Calculated properties

Crystal & Symmetry & Case & Method & Remark & Result \\
\hline
reaction Co(iPr-amd)2* → Co(iPr-amd)* + iPr-amd* on Si-terminated CoSi2(111) precovered with 4.0 I per nm² & - & 1.49 nm² cell, iPr-amd: N,N'-diisopropylacetamidinate & optB88-vdW//rev-vdW-DF2 & the same calculation in rev-vdW-DF2 missed its lab check on clean surfaces' barriers; a lower path may have been missed & activation barrier from the adsorbed reactant 1.65 eV \\
monoclinic zirconium(IV) oxide & P2$_1$/c & defect pair of Ga replacing Zr and Ga replacing Zr (Ga$_\text{Zr}$–Ga$_\text{Zr}$), charge -1, spin 1/2, about C1 symmetry, nucleus: O with 4 Zr at 2.15 to 2.29 Å, 2.85 Å from the atom with the most spin & HSE06 & this charge is never the stable one & isotropic ¹⁷O hyperfine coupling a -3.37 MHz; axial ¹⁷O hyperfine coupling b (A∥ = a + 2b) -2.86 MHz; quadrupole coupling eQVzz/h of ¹⁷O 0.67 MHz; field-gradient asymmetry η 0.85; net spin on the atom (in its Voronoi cell) 0.014 electrons; net s spin on the atom (in its PAW sphere) 0.001 electrons \\
amorphous oxide with a metal composition of In:Ga:Zn = 5:1:6 & - & In atom (neighbours O at 2.09, 2.15, 2.21, 2.22, 2.24 and 2.63 Å; nearest metal Zn at 3.13 Å; 5.18 Å from the defect) at an O vacancy holding one H (charge 0; as H on metal; the missing O was bonded to 1 In, 1 Ga and 2 Zn; nearest metals Ga at 1.6 Å, In at 2.0 Å, Zn at 2.6 Å, Zn at 2.7 Å and Zn at 2.7 Å) & HSE06 on r²SCAN geometries & not checked against measurements; a learned potential made the glass; it may ionize in a larger cell; this method's Ga and In couplings were 30 to 70% too small in two measured radicals; the isotropic part lacks core polarization; this form is never the stable one in HSE06 & isotropic ¹¹⁵In hyperfine coupling 135 MHz; principal ¹¹⁵In hyperfine value (smallest in size) 132 MHz; principal ¹¹⁵In hyperfine value (middle in size) 132 MHz; principal ¹¹⁵In hyperfine value (largest in size) 141 MHz \\
ordered ZnSe$_{0.25}$S$_{0.75}$ & P$\bar{4}$3m & C replacing S (C$_\text{S}$), chemically ordered alloy & HSE06 & - & distance from the C atom to its nearest neighbour, S (charge +3) 1.77 Å; displacement of the C atom from the lattice site (charge +3) 2.33 Å; distance from the C atom to its nearest neighbour, S (charge +2) 1.71 Å; displacement of the C atom from the lattice site (charge +2) 1.22 Å; distance from the C atom to its nearest neighbour, S (charge +1) 1.79 Å; displacement of the C atom from the lattice site (charge +1) 1.19 Å \\
MgO(111) (hydroxylated, bridging OH: 13.1 nm⁻²) & - & In atom (bonded to 3 C, and to O of the surface) of intact adsorbed InMe3, 1.09 nm⁻² coverage & r²SCAN ΔSCF on r²SCAN+rVV10 geometries & not checked against measurements & core-level In 3d5/2 binding-energy shift (relative to In bonded to 3 C in gaseous InMe3) -3.24 eV; initial-state part of the In 3d5/2 shift (relative to In bonded to 3 C in gaseous InMe3) -2.26 eV; final-state (screening) part of the In 3d5/2 shift (relative to In bonded to 3 C in gaseous InMe3) -0.98 eV \\
gaseous VO2(OH) & - & name: hydroxodioxovanadium & binary-encounter-Bethe (BEB) theory on G0W0 levels//ωB97X-D3(BJ) & not checked against measurements & peak total electron-impact ionization cross section 8.59 Å²; electron energy at the peak of the ionization cross section 97 eV \\
clean Ir(111) & - & Al atom (in C4H10AlO; bonded to O and C, and to 2 Ir of the surface) of the adsorbed product of the step AlMe2(OiPr) → AlMe(OiPr)* + Me*, 0.98 nm⁻² coverage & r²SCAN ΔSCF on r²SCAN+rVV10 geometries & its lab check passed, but had no case like this; its calibration, in a metal, may not carry over; the product may have lower forms & core-level Al 2p3/2 binding energy (from the Fermi level, calibrated to one measured line) 72.44 eV \\
N_i near the SiO$_2$/Si$_3$N$_4$ interface & - & interface 2, 1.1 Å into a-SiO$_2$, charge +1: bonded to 1 N + 1 Si, charge -3: bonded to 3 Si & HISS & one site in one model; its depth differs with its charge; the same calculation in HSE06 missed its lab check & effective correlation energy U (charge 0) -0.19 eV \\
amorphous In-Zn-O with In:Zn = 5:1 & - & O atom (bonded to 4 In; 2.75 Å from the defect) at an O vacancy (charge +2; the missing O was bonded to 2 In and 1 Zn; nearest metals Zn at 2.3 Å, In at 2.5 Å, In at 2.9 Å, Zn at 3.2 Å and In at 3.2 Å) & HSE06 on r²SCAN geometries & such values missed their lab check; a learned potential made the glass & quadrupole coupling C_Q of ¹⁷O 3.78 MHz \\
Al$_3$Ni & Pnma & defect pair of the Al vacancy and N at an interstitial site (V$_\text{Al}$–N$_\text{i}$), vacancy at the Al 4c Wyckoff position & r2SCAN & a host atom left its site as it relaxed & relaxation volume (192-site supercell) 5.9 Å³; distance from the defect atom to the nearest Al atom 1.84 Å; distance from the N defect atom to the center of the vacant site 2.41 Å; Bader charge of the N defect atom -2.44 e \\
monoclinic hafnium(IV) oxide & P2$_1$/c & defect pair of Ta replacing Hf and Ca replacing Hf (Ta$_\text{Hf}$–Ca$_\text{Hf}$), charge -2, spin 1/2, about C1 symmetry, nucleus: O with 1 Hf at 1.98 Å, 1 Ta at 1.99 Å and 1 Ca at 2.33 Å, 1.99 Å from the atom with the most spin & HSE06 & - & isotropic ¹⁷O hyperfine coupling a 5.54 MHz; axial ¹⁷O hyperfine coupling b (A∥ = a + 2b) -3.75 MHz; net spin on the atom (in its Voronoi cell) 0.041 electrons; net s spin on the atom (in its PAW sphere) -0.001 electrons; net p spin on the atom (in its PAW sphere) 0.002 electrons \\
gas-phase dissociation NbCl4(OtBu)⁺ → NbCl3(OtBu)⁺ + Cl & - & - & ωB97M-V//ωB97X-D3(BJ) & not checked against measurements; the ion is at best metastable & dissociation energy at 0 K 0.52 eV \\
AlN(10$\bar{1}$0) with one NH$_2$ adsorbed at each top-layer Al site and one H at each top-layer N site & - & Si atom (in Cl3Si; bonded to 3 Cl, and to 2 N of the surface) of the adsorbed product of the step N-H* + SiCl4 → N-SiCl3* + HCl, 1.08 nm⁻² coverage & r²SCAN+rVV10 & the product may have lower forms & shortest bond length Si-Cl 2.09 Å; longest bond length Si-Cl 2.21 Å; shortest bond length Si-N (to the surface) 1.71 Å; longest bond length Si-N (to the surface) 1.98 Å; height above the adsorbate-free surface's top heavy atom 1.2 Å \\
Ru(0001) with O preadsorbed in 25% of the hcp hollows (2×2) after an uptake of 15.9 × 10¹⁴ Cl atoms/cm² & - & surface area of 1.01 nm² per cell & r²SCAN+rVV10 & a rebuilt layer, which a real surface needn't reach & mean Bader charge before the modification (lifted surface Ru bonded to 5 Cl of the added atoms) 0.24 e; mean Bader charge after the modification (lifted surface Ru bonded to 5 Cl of the added atoms) 1.32 e; mean length of the intact back bonds to O, Ru before the modification (lifted surface Ru bonded to 5 Cl of the added atoms) 2.232 Å; mean length of the intact back bonds to O, Ru after the modification (lifted surface Ru bonded to 5 Cl of the added atoms) 2.218 Å \\
Ce-doped MgZnO$_2$ (Pmc2₁) with 3.12% of the Zn sites replaced by Ce (6.6×10²⁰ cm⁻³) & - & ordered alloy supercell, periodic charge-neutral doping, pristine r2SCAN lattice constants, SOC not included & r2SCAN & not checked against measurements; its carriers are neither clearly free nor bound & mean energy of the lowest majority-spin Ce f level in the conduction band (above the valence band edge) 3.15 eV; bottom of the lowest majority-spin Ce f level in the conduction band (above the valence band edge) 3.10 eV; top of the lowest majority-spin Ce f level in the conduction band (above the valence band edge) 3.19 eV; filling of the lowest majority-spin Ce f level in the conduction band 100 %; share on Ce of the lowest majority-spin Ce f level in the conduction band 85 % \\
adsorbed SiH$_2$Cl on the silicon-terminated (111) surface of NiSi$_2$ already bearing 7.8 CO per square nanometer & - & in-plane cell area 1.15 nm² & rev-vdW-DF2 & the surface itself rearranges; the layer rearranges into a lower form than its reference; the layer has a lower arrangement that the search missed; the layer is metastable & shortest bond from adsorbate Si to surface Si 2.33 Å; Si-H bond length within the adsorbate 1.49 Å; Si-Cl bond length within the adsorbate 2.08 Å \\